* Al5As4Sb (R3m), on the lattice of Ga5As4Sb: PBEsol computed minimum direct band gap 0.667 eV
* tetragonal Pb<sub>2</sub>ZrTiO<sub>6</sub> (P4mm), ε_[110] = +0.75%, uniaxial: PBE computed minimum direct band gap 2.942 eV